Simulation summary

Compound  System  Theory  Remark  Result
oxygen interstitial close to the amorphous HfO$_2$/amorphous InGa$_3$Zn$_2$O$_8$ interface  3.1 Å into the amorphous HfO2 from interface 1, bonded to 1 Hf + 2 O at charge +2, bonded to 4 Hf at charge -2, Fermi level at the VBM of amorphous InGa3Zn2O8, against O2 molecules  HSE  one site in one model; includes a wider rearrangement of the stack; the defect moves or rebonds away from this site; not converged with the cell's size; its depth differs with its charge; not checked against measurements  defect formation energy in charge state -2 5.05 eV
amorphous In-Ga-Zn oxide (In:Ga:Zn = 2:1:1)  Ga atom (bonded to 4 O; 3.25 Å from the defect) at an O vacancy with one H 3.1 Å away (charge -1; as H on metal; the missing O was bonded to 1 Ga and 2 Zn; the metals nearest to the vacant site are Zn at 1.6 Å, Ga at 1.6 Å, Zn at 2.2 Å, Zn at 2.6 Å and In at 3.3 Å)  r²SCAN  not checked against measurements; a learned potential made the glass; the structure isn't a minimum in HSE06; it may ionize in a larger cell; metals trap two of the electrons, and in HSE06 such forms are almost never as stable as charge +1; without the cell's charged background, about 0.2 eV higher per unit of positive charge; with the core hole its sign may differ  initial-state ΔBE(Ga 1s) vs. the Ga mean in the defect-free film -0.18 eV; initial-state chemical shift of the Ga 1s XPS binding energy from the same atom's defect-free value 0.06 eV